compound	symmetry	case	method	remark	formation energy E_f [eV]
Ti3AlC	Pm-3m	neutral O interstitial, 40-atom cell, from the pure elements	DFT-PBEsol	-	-4.2
Al3Ga2InN6	Cm, monoclinic	neutral In_Ga (site 2 of 2), 36-atom cell, chemical potentials of the pure elements	vdW-DF	doubtful: it includes the strain energy of another functional's geometry	1.6